Calculated properties

Q: What does r2SCAN+rVV10 give for a Ti(10-11) (P63/mmc)/CaSnO3(01-12) (R-3) stack?
A: The minimum interfacial distance is 1.94 Å and the interface dipole Δ is 1.06 eV.

Q: What does r2SCAN+rVV10 with HSE06 band edges give for the NaCl(110) (Fm-3m)/CuInSe2(110) (I-42d) heterointerface, lattice match 2?
A: The VBO (NaCl relative to CuInSe2) is -3.43 eV and the CBO (NaCl relative to CuInSe2) is 2.52 eV.

Q: What does r2SCAN+rVV10 with HSE06 band edges give for the ZnTe(110) (F-43m)/CaMg2N2(0001) (P-3m1) heterointerface?
A: The VBO (ZnTe relative to CaMg2N2) is -0.299 eV and the CBO (ZnTe relative to CaMg2N2) is -1.57 eV.

Task: estimate the r2SCAN+rVV10 with HSE06 band edges result for F-43m InP(100) on Fm-3m NdN(100) (remark: 4f levels left out).
Answer: VBO (InP relative to NdN) -0.0572 eV and CBO (InP relative to NdN) 0.829 eV

Q: What does r2SCAN+rVV10 give for a ScN(100) (Fm-3m)/ZnO(10-10) (P63mc) stack?
A: The work of separation (WoS) is 1.39 J/m2, the minimum interfacial distance is 2.10 Å and the interface dipole Δ is -1.10 eV.

Task: estimate the r2SCAN+rVV10 result for a HfN(100) (Fm-3m)/SnSb2Te4(0001) (R-3m) stack.
Answer: minimum interfacial distance 3.01 Å and interface dipole Δ -1.78 eV

Q: What does r2SCAN+rVV10 give for a Ti(10-11) (P63/mmc)/MgSiAs2(100) (I-42d) stack (remark: this method failed a lab check: work of separation)?
A: The work of separation (WoS) is 3.27 J/m2.

Task: estimate the r2SCAN+rVV10 result for DyNi4Si (Cmmm) (partner: Cu(001)).
Answer: adhesion energy per unit area on Cu(001) calculated with r2SCAN+rVV10 3.34 J/m2 and ratio of work of adhesion to work of cohesion for the interface with Cu(001) (DFT, r2SCAN+rVV10) 0.82